Calculated properties

Compound & Space group & System & lab value & Theory & Remark & Result \\
\hline
ordered PtSSe0.5Te0.5 & P2/m & - & - & HSE & - & density of states within about 0.4 eV of the Fermi energy 0.088 states/eV per atom \\
Hf2N & Pnnm & (001) surface, 4.8 Å film & - & HISS+SOC & doubtful: it includes the strain energy of another functional's geometry & surface energy σ 2.61 J/m² \\
Ga5 Rh1 Zr3 & P31m & neutral Ga_Zr, 27-atom supercell, elemental reference states & - & r²SCAN+SOC & doubtful: it includes the strain energy of another functional's geometry & E_form 2.21 eV \\
Al11 Mn6 Tl1 & Amm2 & middle pair & - & HSE & not the ground state; doubtful: it includes the strain energy of another functional's geometry & E(pair) − E(isolated defects) -0.259 eV \\
Ge1 O2 & Ima2 & neutral Cu_i, supercell of 36 atoms & undoped Ge1 O2 (amorphous): optical gap = 5.6 eV (absorption edge, fused glass) & DFT-LDA & - & calculated largest gap near E_F 1.017 eV; calculated E_gap (HOMO-LUMO) 0.000 eV \\
In1 Mo1 O4 & P21/c & - & - & GGA-PBEsol & - & calculated band gap 0.00 eV \\
Al1 In1 Se5 & Cc & - & - & PET-MAD-S 1.6+D3(BJ) (machine-learned potential) & - & v_t (polycrystal) 1.431 km s⁻¹; Debye temperature Θ_D from the average sound velocity 159.3 K \\
pyrochlore Sc2Si2O7 & - & - & - & LAK & doubtful: it includes the strain energy of another functional's geometry & E_form -3.37 eV/atom \\
Zr7CN6 & C2/m & neutral N vacancy (site 2 of 3), 42-atom cell, from the pure elements & - & optB88-vdW & doubtful: it includes the strain energy of another functional's geometry & E_form 3.92 eV \\
inverse perovskite Ba3PbO & Pm-3m & - & - & N12 & - & longitudinal sound velocity v_l (polycrystalline) 3.308 km s⁻¹; v_t (polycrystal) 2.019 km s⁻¹; Debye temperature Θ_D from the average sound velocity 208.0 K \\
Ga1 Se1 Te1 & P1 & - & - & HSE & - & conduction-band effective mass 0.26 mₑ \\
YCu4Ga & Cmmm & In substituting for Ga, 1 in 6 & - & r²SCAN+D3(BJ)-ATM & - & substitution energy 0.68 eV \\